DFT results

crystal; case; functional; remark; E_B(O 1s) (adsorbate-free surface E_vac = 0, calibrated to one experimental line) [eV]; ΔE_B(O 1s) relative to the substrate line [eV]; initial-state contribution to the O 1s core-level shift relative to the substrate peak [eV]; O 1s XPS shift due to final-state effects, measured from the substrate's own peak [eV]
amorphous SiO2 with 4.1 OH per nm²; "surface O atom (bonded to Si, and to Si of the adsorbate; 0.4 Å below the adsorbate-free surface's top heavy atom) beside the adsorbed product of the step O-H* + SiH(NMe2)3 → O-SiH(NMe2)2* + HNMe2, coverage 0.69 per nm²"; r²SCAN ΔSCF on r²SCAN+rVV10 geometries; "its lab check passed, but had no case like this; one small patch, and a learned potential made the glass; the surface is metastable, as it has a lower form; the product may have lower forms"; 538.03; -0.18; -0.17; -0.01